According to HSE06, Zr3Te (space group I-4, tetragonal) (relaxed using the r2SCAN functional) has a ρ₀λ product along a (constant mean free path approximation) of 40.3 ×10⁻¹⁶ Ω m², a c-axis ρ₀λ figure of merit in the constant-mean-free-path approximation of 75.3 ×10⁻¹⁶ Ω m² and a ρ×λ figure of merit (constant mean free path, from the isotropic average of the conductivity tensor) of 47.7 ×10⁻¹⁶ Ω m².